Calculations on a (001)-oriented film of Sc5 Si2 Te2 (about 11 Å thick (on the ordered crystal's own axes), with Ga for the outermost Sc) with PBEsol yield a work function Φ of 4.19 eV. Calculations on a (100)-oriented surface of Ba1 Ir1 Zr1 (P4/nmm, No. 129) (11.7 Å film) with optB88-vdW yield a work function Φ of 2.92 eV. With optB88-vdW, we obtain for a (110)-oriented surface of Ag1 Ca1 La1 Y1 (P4mm, No. 99) (10.2 Å film) a work function Φ of 3.06 eV. Calculations on a (10-10)-oriented surface of Al3 Rh1 Sc3 Sn2 (P-62m, No. 189) (12.0 Å film) with optB86b-vdW yield a work function Φ of 3.82 eV. Calculations on a (111)-oriented film of Ir3 Rh1 (about 9 Å thick, with Zr for the outermost Rh) with r2SCAN yield a work function Φ of 4.67 eV. With HSE06, we obtain for a (001)-oriented film of Ga2 Ge4 La3 (about 8 Å thick (on the ordered crystal's own axes)) a work function Φ of 4.01 eV. Calculations on a (010)-oriented surface of Mo2 V3 W3 (Immm, No. 71) (10.9 Å film) with r2SCAN yield a work function Φ of 4.77 eV. With WC, we obtain for a (110)-oriented surface of Ge2 Pt1 (Pnnm, No. 58) (12.7 Å film) a work function Φ of 4.30 eV. Calculations on the (001) surface of TaRh2 (I41/amd) (12.0 Å film) with r2SCAN+SOC yield a work function Φ of 4.80 eV. Calculations on the (001) surface of Zr2Ni7 (C2/m) (17.9 Å film) with BEEF-vdW yield a work function Φ of 4.97 eV. With r2SCAN, we obtain for a (100) film of TaWO4 (about 8 Å thick ({001} on the underlying tetragonal axes), with Mo for the outermost Ta) a work function Φ of 3.45 eV. Calculations on the (110) surface of SnSeTe (C2/m) (7.6 Å film) with LDA yield a work function Φ of 5.03 eV.